DFT results

r2SCAN+U and HSE06 run on Cr4OF11 (P2, monoclinic) finished: strongest infrared line = 523 cm-1, strongest infrared line's intensity = 1381 km/mol, total infrared intensity = 7025 km/mol, highest polar longitudinal frequency = 705 cm-1
r²SCAN run on calcium metagermanate wollastonite (P-1, triclinic) finished: strongest infrared line = 771 cm-1, strongest infrared line's intensity = 431 km/mol, total infrared intensity = 2897 km/mol, highest polar longitudinal frequency = 957 cm-1